r²SCAN+rVV10 run on freestanding (001)-oriented monoclinic HfO2 (P21/c) thin film with a thickness of 8 cation layers, H2O adsorbed on both faces, 2 per 26 Å² on each (remark: not checked against measurements) finished: mean d(M–OH) for surface OH bonded to 2 cations = 2.17 Å, average Bader charge per surface OH group with 2 cation neighbors = -0.70 e, average metal–H2O bond length of surface μ_1-H2O = 2.33 Å, mean net Bader charge of H2O attached to 1 cation at the surface = 0.02 e
r²SCAN+rVV10 run on a free-standing (111) film of 5 cation layers cut from polar orthorhombic (Pca21) Hf0.5Zr0.5O2, polar axis c, Hf and Zr in alternate planes, 1×2 cell, with 1 × (OH⁻ added on the positive face and H⁺ added on the negative face) per 91 Å² cell (remark: not checked against measurements) finished: mean metal–OH distance for OH bonded to 2 metal atoms at the positive polar face = 2.28 Å, mean Bader charge on OH bonded to 2 cations at the positive polar face = -0.69 e
r²SCAN+rVV10 run on freestanding (111)-oriented monoclinic ZrO2 (P21/c) thin film with a thickness of 2 cation layers, H2O adsorbed on both faces, 4 per 49 Å² on each (remark: not checked against measurements) finished: mean d(M–OH) for surface OH bonded to 2 cations = 2.17 Å, average Bader charge per surface OH group with 2 cation neighbors = -0.70 e, average metal–H2O bond length of surface μ_1-H2O = 2.40 Å, mean net Bader charge of H2O attached to 1 cation at the surface = 0.01 e